DFT results

* AgAuIn2 in P-3m1: PET-OMat-S (machine-learned potential) elastic constant C11 47.79 GPa, elastic constant C12 57.36 GPa, elastic constant C13 44.30 GPa, elastic constant C33 77.97 GPa, elastic constant C44 13.81 GPa
* Au₂CuTa in P4mm, No. 99: EAM (force field) elastic constant C11 231.0 GPa, elastic constant C12 82.42 GPa, elastic constant C13 143.7 GPa, elastic constant C33 182.0 GPa, elastic constant C44 51.36 GPa
* AuClLi₂ in Fm3̄m, No. 225: HSEsol (remark: doubtful: the cell is unstable against strain in DFT) elastic constant C11 91.94 GPa, elastic constant C12 4.20 GPa, elastic constant C44 -9.94 GPa
* Ba2AuInO4 in P4/mmm: MACE-MPA-0 (machine-learned potential) (remark: doubtful: the cell is unstable against strain in DFT) elastic constant C11 139.1 GPa, elastic constant C12 45.12 GPa, elastic constant C13 42.22 GPa, elastic constant C33 152.2 GPa, elastic constant C44 -5.39 GPa
* GaIrTiZn in F4̄3m, No. 216: SevenNet-l3i5 (machine-learned potential) (remark: doubtful: the cell is unstable against strain in DFT) elastic constant C11 127.2 GPa, elastic constant C12 163.8 GPa, elastic constant C44 62.37 GPa
* Br₆GaRb₂Sc in R3̄, No. 148: HSE06 (remark: doubtful: the cell is unstable against strain in DFT) elastic constant C11 22.22 GPa, elastic constant C12 16.69 GPa, elastic constant C13 10.99 GPa, elastic constant C33 19.45 GPa, elastic constant C44 -4.22 GPa
* CdNaS₄SnTl in I4̄, No. 82: PET-OMAD-S (machine-learned potential) elastic constant C11 63.67 GPa, elastic constant C12 33.10 GPa, elastic constant C13 21.29 GPa, elastic constant C33 21.56 GPa, elastic constant C44 9.72 GPa
* GaNaSe₂ in I4̄2d, No. 122: PET-MAD-S 1.6 (machine-learned potential) elastic constant C11 62.75 GPa, elastic constant C12 24.04 GPa, elastic constant C13 26.49 GPa, elastic constant C33 25.40 GPa, elastic constant C44 18.45 GPa
* Ba₃Cu₂O₅Sc₂Se₂ in I4/mmm, No. 139: GGA-PBEsol (remark: doubtful: the cell is unstable against strain in DFT) elastic constant C11 175.5 GPa, elastic constant C12 82.46 GPa, elastic constant C13 60.24 GPa, elastic constant C33 101.7 GPa, elastic constant C44 -24.93 GPa
* ordered SrHgP₀.₅As₀.₅ in P6̄m2, No. 187: PET-OMat-S (machine-learned potential) elastic constant C11 42.39 GPa, elastic constant C12 67.07 GPa, elastic constant C13 24.19 GPa, elastic constant C33 47.38 GPa, elastic constant C44 15.73 GPa
* AsCsP₂Zn₄ in P4/mmm, No. 123: GGA-PBEsol (remark: doubtful: differences from other cells or methods may come from unequal k-meshes, smearings or other settings) elastic constant C11 99.55 GPa, elastic constant C12 18.94 GPa, elastic constant C13 23.71 GPa
* ordered Cd₀.₅Zn₀.₅Ga₃ in P4/mmm, No. 123: PET-OMat-S (machine-learned potential) elastic constant C11 46.33 GPa, elastic constant C12 50.03 GPa, elastic constant C13 39.38 GPa, elastic constant C33 52.87 GPa, elastic constant C44 -2.27 GPa
* Cl₆Rb₃Y in R3̄, No. 148: LDA elastic constant C11 39.34 GPa, elastic constant C12 25.41 GPa, elastic constant C13 12.61 GPa, elastic constant C33 16.38 GPa, elastic constant C44 0.27 GPa
* AgNi₃ in Pm3̄m, No. 221: HSE06 (remark: doubtful: the run may have ended in a false, metastable or unconverged electronic or spin state) elastic constant C11 99.51 GPa, elastic constant C12 231.0 GPa
* AlHNaSb in R3m, No. 160: GGA-PBEsol elastic constant C11 69.28 GPa, elastic constant C12 21.92 GPa, elastic constant C13 10.94 GPa, elastic constant C33 45.17 GPa, elastic constant C44 -3.60 GPa
* InZr₇ in Fm3̄m, No. 225: PET-MAD-S 1.6 (machine-learned potential) elastic constant C11 72.12 GPa, elastic constant C12 74.35 GPa, elastic constant C44 38.49 GPa
* LaSi2TaO8 in I-4: PET-OMAD-S (machine-learned potential) elastic constant C11 332.1 GPa, elastic constant C12 178.2 GPa, elastic constant C13 127.0 GPa, elastic constant C33 222.4 GPa, elastic constant C44 -94.93 GPa
* FeLaO₆Sr₂ in Fm3̄m, No. 225: GGA-PBEsol (remark: not the ground state) elastic constant C11 266.8 GPa, elastic constant C12 75.74 GPa, elastic constant C44 -29.23 GPa, largest spin moment on one atom 2.341 μB
* NaKSe in R-3m: MACE-MPA-0 (machine-learned potential) (remark: doubtful: the cell is unstable against strain in DFT) elastic constant C11 20.23 GPa, elastic constant C12 25.66 GPa, elastic constant C13 1.61 GPa, elastic constant C33 34.68 GPa, elastic constant C44 -6.67 GPa
* CaIr₂La in Fm3̄m, No. 225: GGA-PBEsol (remark: doubtful: the cell is unstable against strain in DFT) elastic constant C11 92.73 GPa, elastic constant C12 114.4 GPa, elastic constant C44 42.04 GPa
* LiPtZn in I4mm, No. 107: GGA-PBEsol (remark: doubtful: the cell is unstable against strain in DFT) elastic constant C11 83.84 GPa, elastic constant C12 122.8 GPa, elastic constant C13 94.17 GPa, elastic constant C33 144.9 GPa, elastic constant C44 80.21 GPa
* Ba₂H₄Pd in I4/mmm, No. 139: MACE-MPA-0 (machine-learned potential) elastic constant C11 66.49 GPa, elastic constant C12 14.50 GPa, elastic constant C13 23.34 GPa, elastic constant C33 40.90 GPa, elastic constant C44 -4.78 GPa
* AuPd₄ in I4/mmm, No. 139: PET-MAD-S 1.6 (machine-learned potential) (remark: doubtful: the cell is unstable against strain in DFT) elastic constant C11 142.0 GPa, elastic constant C12 174.7 GPa, elastic constant C13 148.3 GPa, elastic constant C33 197.7 GPa, elastic constant C44 74.63 GPa
* K₂S₄SnSr in I4̄2m, No. 121: SevenNet-0+D3(BJ) (machine-learned potential) elastic constant C11 46.84 GPa, elastic constant C12 5.38 GPa, elastic constant C13 11.83 GPa, elastic constant C33 67.19 GPa, elastic constant C44 -1.64 GPa